Simulation summary

DFT-r2SCAN predicts that HfSe2 (P63/mmc) (remark: doubtful: it includes the strain energy of another functional's geometry) has an energy relative to the octahedral (1T) structure of 203.7 meV/atom.